Simulation summary

We ran DFT (LDA) on Ca1 O6 Pb1 Ti2 in No. 25 (uniaxial strain ε = -2.25% along [010]) (remark: doubtful: it includes the strain energy of another functional's geometry) and found that its energy relative to the unstrained cell is 1.800 meV/atom. We ran PET-OMAD-S (machine-learned potential) on TaTiC2 in R-3m (-1.2% uniaxial strain along [1-100]) and found that its energy relative to the unstrained cell is 1.698 meV/atom and its uniaxial stress, positive in tension is -4.448 GPa. We ran rev-vdW-DF2 on h-boron nitride (uniaxial strain ε = +0.75% along [0001]) and found that its energy relative to the unstrained cell is -0.006 meV/atom and its uniaxial stress, positive in tension is 0.258 GPa. When Ir1 Ru3 in No. 164 (biaxial ε_∥ = -2%, (11-20) plane) is calculated with PET-OMat-S (machine-learned potential), the energy relative to the unstrained cell is 22.59 meV/atom and the mean in-plane stress, positive in tension is -13.34 GPa. When a sheet of LaLuGeI2 (+1.2% biaxial strain in its plane) is calculated with PET-MAD-S 1.6+D3(BJ) (machine-learned potential), the energy relative to the unstrained cell is 1.953 meV/atom and the mean in-plane stress, positive in tension is 0.802 N/m. When tetragonal PbTiO3 in P4mm (+1.2% uniaxial strain along [001]) is calculated with DFT-PBEsol (remark: doubtful: it relaxed to a cell whose proportions differ from the given one's by over 8%), the energy relative to the unstrained cell is 0.053 meV/atom and the uniaxial stress, positive in tension is 0.147 GPa. When Al1 Ga2 In1 O6 in No. 8 (under biaxial strain of +1.6% in the (001) plane, other dimensions fixed) is calculated with SevenNet-l3i5 (machine-learned potential), the energy relative to the unstrained cell is 5.547 meV/atom and the mean in-plane stress, positive in tension is 4.676 GPa. When cubic antiperovskite Ba3NAs (uniaxial strain ε = +1% along [111]) is calculated with DFT-PBEsol, the energy relative to the unstrained cell is 0.522 meV/atom and the uniaxial stress, positive in tension is 0.598 GPa. When Cl4 Mn1 Ni1 in No. 65 (shear strain of +1.5% between the [001] and [010] directions) is calculated with PET-OMat-S (machine-learned potential), the energy relative to the unstrained cell is 0.305 meV/atom and the shear stress is 0.312 GPa. When AuCuSn2 in P-3m1 (-0.75% uniaxial strain along [1-100]) is calculated with PET-OMAD-S (machine-learned potential), the energy relative to the unstrained cell is 0.226 meV/atom and the uniaxial stress, positive in tension is -0.467 GPa. We ran MEAM (force field) on Al3 Pd5 in No. 55 (biaxial ε_∥ = -1.5%, (010) plane) and found that its energy relative to the unstrained cell is 5.975 meV/atom and its mean in-plane stress, positive in tension is -4.747 GPa. When Ag1 Cu4 Ni1 Sn2 in No. 38 (biaxial ε_∥ = +0.5%, (100) plane) is calculated with DFT-PBEsol (remark: doubtful), the energy relative to the unstrained cell is 0.340 meV/atom. When ordered Hf0.5Zr0.5O2 in No. 115 (biaxial ε_∥ = +1.6%, (001) plane) is calculated with PET-MAD-S 1.6 (machine-learned potential), the energy relative to the unstrained cell is 10.25 meV/atom and the mean in-plane stress, positive in tension is 8.948 GPa. We ran PET-OMat-S (machine-learned potential) on S5 Se1 Zn6 in No. 115 (uniaxial strain ε = +3% along [110]) and found that its energy relative to the unstrained cell is 3.500 meV/atom and its uniaxial stress, positive in tension is 1.818 GPa. We ran DFT-PBEsol on Cd4Hg2SeS5 in P3m1 (+4.5% biaxial strain in the (11-20) plane) and found that its energy relative to the unstrained cell is 27.44 meV/atom and its mean in-plane stress, positive in tension is 3.805 GPa. When 2H-tungsten(IV) selenide in No. 194 (biaxial ε_∥ = -1.2%, (0001) plane) is calculated with vdW-DF-C09, the energy relative to the unstrained cell is 4.323 meV/atom and the mean in-plane stress, positive in tension is -2.954 GPa.